Computed values

In2Ga6AsP3Sb4 (Fmm2) by HSE → energy of mixing ΔE$_{mix}$ (reference states: InGa$_{3}$P$_{2}$Sb$_{2}$ and InGa$_{3}$As$_{2}$Sb$_{2}$, both in space group P$\bar{4}$m2) 0.439 meV per atom
Ag$_{6}$AlIn (R$\bar{3}$, #148), neutral In$_{\mathrm{Al}}$ defect, pure-element reservoirs, 32-atom supercell by HSE (remark: doubtful: it includes the strain energy of another functional's geometry) → formation energy -0.2 eV